DFT results

r²SCAN run on YbPO4 (space group Cmcm) finished: density = 5.70 g/cm³, energy above competing phases = 83 meV/atom, cohesive energy = 5.79 eV/atom
r²SCAN run on Li4SeO5 (space group I4/m) finished: net magnetic moment = 0.00 μB/atom
GGA-PBE run on Co2CrGa (space group Fm-3m) finished: formation energy = -0.10 eV/atom
r²SCAN run on GdPa4N5 (space group P4/nmm) finished: density = 12.64 g/cm³, energy above competing phases = 1 meV/atom, cohesive energy = 7.13 eV/atom, states at Fermi level = 0.51 per eV per atom